Computed values

r²SCAN+rVV10 run on thallium zinc tin chloride TlZnSnCl5 (C2/c) finished: Tl 6s electron count per atom (filled states) = 2.0, mean energy of the filled thallium 6s states measured from the valence band edge = -3.69 eV, Tl 6p electron count per atom (filled states) = 0.7, Zn 3d electron count per atom (filled states) = 10, mean energy of the filled zinc 3d states measured from the valence band edge = -6.30 eV, Sn 5s electron count per atom (filled states) = 2.0
r2SCAN run on GdS (Fm-3m) finished: Gd 5d electron count per atom (filled states) = 2.2, Gd 4f electron count per atom (filled states) = 7.1, occupied Gd 4f band center relative to the Fermi level = -5.97 eV, S 3p electron count per atom (filled states) = 4.6, occupied S 3p band center relative to the Fermi level = -5.28 eV
r2SCAN run on lutetium nickel silicide LuNiSi2 (Cmcm) finished: Lu 5d electron count per atom (filled states) = 2.4, occupied Lu 5d band center relative to the Fermi level = -3.34 eV, Lu 4f electron count per atom (filled states) = 14, occupied Lu 4f band center relative to the Fermi level = -4.94 eV, Ni 3d electron count per atom (filled states) = 8.9, occupied Ni 3d band center relative to the Fermi level = -2.81 eV
r2SCAN run on Sr3Rh2P (R-3c) finished: Rh 4d electron count per atom (filled states) = 8.7, occupied Rh 4d band center relative to the Fermi level = -2.14 eV, P 3p electron count per atom (filled states) = 4.1, occupied P 3p band center relative to the Fermi level = -3.47 eV
r²SCAN+U run on MnSb2O6 (C2/m) finished: Mn 3d electron count per atom (filled states) = 5.1, occupied Mn 3d band center relative to the Fermi level = -2.50 eV, Sb 5s electron count per atom (filled states) = 0.8, occupied Sb 5s band center relative to the Fermi level = -10.23 eV, Sb 5p electron count per atom (filled states) = 1.1, occupied Sb 5p band center relative to the Fermi level = -6.81 eV
r2SCAN run on lead lanthanum vanadium oxide PbLa3VO8 (Cmcm) finished: Pb 6s electron count per atom (filled states) = 1.7, mean energy of the filled lead 6s states measured from the valence band edge = -5.34 eV, Pb 6p electron count per atom (filled states) = 1.0, mean energy of the filled lead 6p states measured from the valence band edge = -2.56 eV, La 5d electron count per atom (filled states) = 1.1, mean energy of the filled lanthanum 5d states measured from the valence band edge = -2.13 eV
r²SCAN+rVV10 run on potassium sodium indium chloride K2NaInCl4 (P2/m) finished: K 3p electron count per atom (filled states) = 6.0, mean energy of the filled potassium 3p states measured from the valence band edge = -12.93 eV, In 5s electron count per atom (filled states) = 1.9, mean energy of the filled indium 5s states measured from the valence band edge = -2.06 eV, In 5p electron count per atom (filled states) = 0.8, Cl 3p electron count per atom (filled states) = 5.7
r2SCAN run on barium gold germanide BaAu2Ge2 (I4/mmm) finished: Ge 4p electron count per atom (filled states) = 3.0, occupied Ge 4p band center relative to the Fermi level = -3.09 eV
r²SCAN+rVV10 run on C4H4O4N2 (P21/c) finished: N 2p electron count per atom (filled states) = 1.9, mean energy of the filled nitrogen 2p states measured from the valence band edge = -7.12 eV
r²SCAN+U run on Rb2KNp2O7 (P-1) finished: Np 5f electron count per atom (filled states) = 3.6, mean energy of the filled neptunium 5f states measured from the valence band edge = -1.97 eV, O 2p electron count per atom (filled states) = 4.7, mean energy of the filled oxygen 2p states measured from the valence band edge = -2.83 eV
r²SCAN+rVV10 run on cesium silver ruthenium bromide CsAg2RuBr8 (P-1) finished: Cs 5p electron count per atom (filled states) = 6.0, occupied Cs 5p band center relative to the Fermi level = -7.21 eV, Ag 4d electron count per atom (filled states) = 9.8, occupied Ag 4d band center relative to the Fermi level = -2.56 eV, Ru 4d electron count per atom (filled states) = 6.5, occupied Ru 4d band center relative to the Fermi level = -3.36 eV
r2SCAN run on intermetallic Pd4Zn3In2 (C2/m) finished: Pd 4d electron count per atom (filled states) = 9.5, occupied Pd 4d band center relative to the Fermi level = -3.34 eV, Zn 3d electron count per atom (filled states) = 10, occupied Zn 3d band center relative to the Fermi level = -7.68 eV, In 5s electron count per atom (filled states) = 1.3, occupied In 5s band center relative to the Fermi level = -6.49 eV